First-principles data

Calculations on the reaction Ru(Me-amd)2* + O* → Ru(CH3NC(CH2)NCH3)(Me-amd)* + OH* on Ru(10-11) (Me-amd: N,N'-dimethylacetamidinate) with rev-vdW-DF2 (remark: this method missed its lab check; a lower path, on which other bonds change too, may exist) yield an activation energy relative to the separately adsorbed reactants of 1.44 eV.
With rev-vdW-DF2, we obtain for the elementary step *Al(CH3)3 + *MoO2Cl2 → *Al(CH3)3Cl + *MoO2Cl on the Mo(110) surface (remark: this method missed its lab check; only an estimate, as no saddle converged) an activation energy relative to the separately adsorbed reactants of 0.88 eV.
Calculations on the reaction Rh(acac)(cod)* + O* → Rh(acac)* + cyclo[CH(O)CH2CH2CHCHCH2CH2CH]* on Rh(111) (acac: acetylacetonate, cod: 1,5-cyclooctadiene) with rev-vdW-DF2 (remark: this method missed its lab check; the path may rise further; only an estimate, as no saddle converged) yield an activation energy relative to the separately adsorbed reactants of 2.48 eV.
Calculations on the reaction Ir(hfac)* + O* → Ir(CF3C(O)CC(CF3)O)* + OH* on Ir(111) (hfac: hexafluoroacetylacetonate) with optB88-vdW//rev-vdW-DF2 (remark: the same calculation in rev-vdW-DF2 missed its lab check; the barrier may be too low, as DFT didn't follow the whole path) yield an activation energy relative to the separately adsorbed reactants of 1.91 eV.
With optB88-vdW//rev-vdW-DF2, we obtain for the reaction Me-amd* + N2H4* → HMe-amd* + NH2NH* on Cu(111) (HMe-amd: N,N'-dimethylacetamidine, Me-amd: N,N'-dimethylacetamidinate) (remark: the same calculation in rev-vdW-DF2 missed its lab check) an activation energy relative to the separately adsorbed reactants of 0.47 eV.
With r2SCAN+rVV10//rev-vdW-DF2, we obtain for the step in which adsorbed RhHCl2 and adsorbed H react to give adsorbed RhCl2 and adsorbed H2 on Al/Rh-terminated RhAl(110) (remark: the same calculation in rev-vdW-DF2 missed its lab check) an activation energy relative to the separately adsorbed reactants of 0.82 eV.
With optB88-vdW//rev-vdW-DF2, we obtain for the reaction Ti(N(CH3)2)2* + H* → Ti(N(CH3)2)* + HN(CH3)2* on Al-terminated γ-TiAl(110) (remark: the same calculation in rev-vdW-DF2 missed its lab check; the saddle is only one stage's, and another may be higher; DFT didn't follow the whole path) an activation energy relative to the separately adsorbed reactants of 1.73 eV.
With r2SCAN+rVV10//rev-vdW-DF2, we obtain for CH3CCH* + O* -> CH2CCH* + OH* on W (110) (remark: the same calculation in rev-vdW-DF2 missed its lab check) an activation energy relative to the separately adsorbed reactants of 1.85 eV.
With optB88-vdW//rev-vdW-DF2, we obtain for the Ti(CH3)F3* + H* -> TiF3* + CH4* step on the Al-terminated Al3Ti(110) slab (remark: the same calculation in rev-vdW-DF2 missed its lab check) an activation energy relative to the separately adsorbed reactants of 0.91 eV.
With r2SCAN+rVV10//rev-vdW-DF2, we obtain for the reaction Co(Cp)* + H* → Co* + CpH* on Si-terminated CoSi2(111) (remark: the same calculation in rev-vdW-DF2 missed its lab check; the saddle is only one stage's, and another may be higher; DFT didn't follow the whole path) an activation energy relative to the separately adsorbed reactants of 1.92 eV.
Calculations on the conversion of MoNI2* and H* to MoNI* and HI* on the mixed Mo–N termination of β-Mo2N(001) with rev-vdW-DF2 (remark: this method missed its lab check; only an estimate, as no saddle converged) yield an activation energy relative to the separately adsorbed reactants of 1.94 eV.
With rev-vdW-DF2, we obtain for the reaction MoCl4* + SiCl3* → MoCl3* + SiCl4* on Si-terminated tetragonal MoSi2(112) (remark: this method missed its lab check; the surface itself rearranges; only an estimate, as no saddle converged) an activation energy relative to the separately adsorbed reactants of 1.21 eV.